Within HSE06//r2SCAN+rVV10, the reaction HBr(g) → HBr(surface, split or whole) on clean p(2×2)-reconstructed Si(100) surface with asymmetric (buckled) dimers after uptake of 6.8 HBr/nm² (1.18 nm² cell) (remark: r2SCAN+rVV10 missed its lab check on metals; a rebuilt layer, which a real surface needn't reach) is found to have a mean energy change of the reaction on going from zero to this coverage of -1.67 eV and an interval-averaged reaction energy (coverage from 5.1/nm² to the current coverage) of -0.42 eV.
The reaction OH(surface) + 1/2 Br2(g) → Br(surface) + 1/2 O2(g) + 1/2 H2(g) on amorphous HfO₂ with an initial OH coverage of 6.7 nm⁻², after substitution of 1.7 OH/nm² by Br (1.20 nm² cell) was studied in RPBE//r2SCAN+rVV10 (remark: not checked against measurements; a rebuilt layer, which a real surface needn't reach; one patch of a glass that a learned potential made), where its mean energy change of the reaction on going from zero to this coverage equals 1.33 eV.
The reaction H(g) → H(surface) on initially clean Al(100) after adsorption of 12.6 H atoms per nm² (1.27 nm² cell) was studied in r2SCAN+rVV10 (remark: this method missed its lab check), where its mean energy change of the reaction on going from zero to this coverage equals -2.39 eV.